Simulation summary

Crystal	Symmetry	Case	Theory	Remark	V/N [Å³ per atom]
AsInPSb	Pmm2	+0.75% biaxial strain in the (010) plane	PET-OMAD-S (machine-learned potential)	-	22.5
C3GeW4	P-43m	-	MACE-MPA-0 (machine-learned potential)	-	15.5
Ge3O8Zn5	Pm	-	MACE-MPA-0+D3(BJ) (machine-learned potential)	-	13.7
ScGa4Al3N8	Pm	-	GGA-PBEsol	-	11.4
BaO8Sc2Si2	P-3	-	rigid-ion Morse (force field)	doubtful: it relaxed to a cell whose proportions differ from the given one's by over 8%	17.0
CoPd	Cmmm	-	MACE-MPA-0 (machine-learned potential)	-	13.4
ordered Cd0.5Zn0.5S0.5Se0.5	P3m1	-	Stillinger-Weber (force field)	-	23.7
Ga2MgSe4	I-42m	-	GGA-PBE	-	26.1